First-principles data

| compound | symmetry | functional | formation energy from the elements [eV per atom] |
|---|---|---|---|
| Rb2Au6SiGe | R3m, no. 160 | HSE | -0.22 |